With r²SCAN+SOC, we obtain for Se substituting for C (Se_C) in Al1 C2 V4 [Cmcm, no. 63] (substitution level 1/12) (remark: doubtful: it includes the strain energy of another functional's geometry) an energy of substitution of 2.6 eV.

With SOGGA11, we obtain for P substituting for Se (PSe) in ordered WS₀.₅Se₀.₅Te [P3m1, no. 156] (substitution level 1/4) (remark: doubtful: it includes the strain energy of another functional's geometry) an energy of substitution of 1.0 eV.

Calculations on Cu substituting for Cr (CuCr) in Cr1 Rh3 [Pm3̄m, no. 221] (substitution level 1/8) with DFT-PBEsol yield an energy of substitution of 0.6 eV.

Calculations on Pb substituting for Ge in Cs2GeSb2 [C2/c] (1 in 6) with DFT-PBEsol yield an energy of substitution of 0.4 eV.

Calculations on In substituting for Mg (InMg) (site 1 of 2) in ordered Mg₀.₂₅Cd₀.₅Zn₀.₂₅O [Cm, no. 8] (substitution level 1/4) with DFT-r2SCAN yield an energy of substitution of 2.5 eV.

Calculations on vanadium substituting for Mo (next to 6 Ge and 4 Si) in Ge3 Mo2 Si3 W1 [Cm, no. 8] (substitution level 1/6) with DFT-PBEsol yield an energy of substitution of 0.1 eV.

Calculations on Bi substituting for Ga in hexagonal GaTe [P63/mmc] (1 in 16) with r²SCAN+D3(BJ) (remark: doubtful: it includes the strain energy of another functional's geometry) yield an energy of substitution of 1.8 eV.

With DFT-HSE06, we obtain for Na substituting for Li (NaLi) (site 1 of 2) in Ge1 Li2 Se4 Zn1 [Pc, no. 7] (substitution level 1/8) an energy of substitution of 0.3 eV.

With vdW-DF-cx, we obtain for Ga substituting for Cd (GaCd) in Cd1 K1 Na1 S4 Sn1 [I4̄, no. 82] (substitution level 1/4) an energy of substitution of 0.9 eV.

Calculations on Ni substituting for Cu (NiCu) (site 2 of 3) in Cu2 In1 O4 Sc1 [C2/m, no. 12] (substitution level 1/8) with r²SCAN+rVV10 yield an energy of substitution of 0.6 eV.

Calculations on Ni substituting for Ge (NiGe) in tantalum digermanide [P3₂12, no. 153] (substitution level 1/18) with DFT-r2SCAN yield an energy of substitution of 0.0 eV.

With PET-MAD-S 1.6 (machine-learned potential), we obtain for P substituting for Ge (PGe) in ordered Sn₀.₁₂₅Ge₀.₁₂₅Si₀.₇₅ [Pmm2, no. 25] (substitution level 1/4) an energy of substitution of 0.1 eV.

With SCAN+rVV10, we obtain for Pd substituting for Ti (PdTi) in ordered Hf₀.₅Ti₀.₅O₂ [Pnc2, no. 30] (substitution level 1/4) (remark: doubtful: it includes the strain energy of another functional's geometry) an energy of substitution of 8.9 eV.

With DFT-HSE06, we obtain for In substituting for Si (4-fold site) in La2Pt4AlSi3 [C222] (1 in 9) an energy of substitution of 0.7 eV.

With r²SCAN+SOC, we obtain for Cu substituting for Sn (CuSn) in Hg3 Se4 Sn1 [I4̄2m, no. 121] (substitution level 1/4) (remark: doubtful: it includes the strain energy of another functional's geometry) an energy of substitution of -0.6 eV.

Calculations on K substituting for Sr (KSr) (site 2 of 2) in O9 Sc1 Sr3 Ta2 [P3̄m1, no. 164] (substitution level 1/6) with SevenNet-l3i5 (machine-learned potential) yield an energy of substitution of 0.2 eV.

Calculations on Re substituting for Ge (site 1 of 2) in Ge [P43212] (1 in 48) with DFT-HSE06 (remark: doubtful) yield an energy of substitution of 3.3 eV.

Calculations on Ru substituting for Ti in L12 TiPd3 [Pm-3m] (1 in 8) with PET-OMat-S (machine-learned potential) yield an energy of substitution of 3.5 eV.

With DFT-PBEsol, we obtain for Tl substituting for In (TlIn) (11-fold site) in Ag6 In4 Sr1 [P3, no. 143] (substitution level 1/12) an energy of substitution of 0.4 eV.

Calculations on Cl substituting for S (ClS) in S2 Se1 Y2 [Immm, no. 71] (substitution level 1/14) with DFT-HSE06 (remark: doubtful: it includes the strain energy of another functional's geometry) yield an energy of substitution of 0.7 eV.

With PET-OMat-S (machine-learned potential), we obtain for Ge substituting for As (GeAs) in As1 Sr2 [I4/mmm, no. 139] (substitution level 1/10) an energy of substitution of 1.1 eV.

With vdW-DF-cx, we obtain for Te substituting for Se (TeSe) (4-fold site) in dilanthanum triselenide [P2₁/m, no. 11] (substitution level 1/24) (remark: doubtful: it includes the strain energy of another functional's geometry) an energy of substitution of 0.9 eV.

Calculations on Sb substituting for Sn (SbSn) (site 4 of 5) in ordered Sn₀.₄₃₇₅Ge₀.₁₂₅Si₀.₄₃₇₅ [P2, no. 3] (substitution level 1/14) with DFT-r2SCAN yield an energy of substitution of 0.7 eV.

With DFT-PBEsol, we obtain for W substituting for Sc (WSc) in Ag3 Sc1 Zn2 [P6₃/mmc, no. 194] (substitution level 1/6) an energy of substitution of 3.4 eV.

With r²SCAN+D4, we obtain for Br substituting for S (BrS) (site 1 of 3) in silver tetrathioarsenate [Pmn2₁, no. 31] (substitution level 1/16) an energy of substitution of -0.1 eV.

Calculations on Ir substituting for Sn (IrSn) in Cr3Si-type Mo₃Sn (substitution level 1/8) with DFT (LDA) (remark: doubtful: it includes the strain energy of another functional's geometry) yield an energy of substitution of -0.3 eV.

Calculations on La substituting for Ti in Ti3Ni4 [R-3] (1 in 12) with SOGGA (remark: doubtful: it includes the strain energy of another functional's geometry) yield an energy of substitution of 1.4 eV.

With DFT-r2SCAN, we obtain for As substituting for Si (13-fold site) in Zr5Si4 [P63/mcm] (1 in 16) an energy of substitution of -0.9 eV.

With DFT-PBEsol, we obtain for Ni substituting for Pt (NiPt) in In4 Mg1 Pt1 [I4/mcm, no. 140] (substitution level 1/4) an energy of substitution of 1.3 eV.

Calculations on Zn substituting for Pt in Pt2NiAl3 [P-4m2] (1 in 8) with BEEF-vdW (remark: doubtful: it includes the strain energy of another functional's geometry) yield an energy of substitution of 2.1 eV.

Calculations on As substituting for P (AsP) in trisilver phosphate [R3c, no. 161] (substitution level 1/8) with DFT-r2SCAN yield an energy of substitution of 3.8 eV.

Calculations on Ta substituting for Ti (TaTi) in Ca4 N4 Ti1 [P1̄, no. 2] (substitution level 1/4) with optB88-vdW (remark: doubtful: it includes the strain energy of another functional's geometry) yield an energy of substitution of 0.8 eV.